compound; case; method; remark; a_iso(¹⁴N) [MHz]; ¹⁴N anisotropic hyperfine constant b (A∥ = a + 2b) [MHz]
aluminum nitride; zirconium–nitrogen defect pair (Zr_Al–N_i), charge -1, spin 1/2, about C1 symmetry, nucleus: N with 3 Al at 1.76 to 2.00 Å and 1 Zr at 2.05 Å, part of the defect, 2.06 Å from the atom with the most spin; r²SCAN on HSE06 geometries; "this charge is never the stable one; in a test radical the isotropic part was over 25% off the all-electron value"; 45.8; 22.2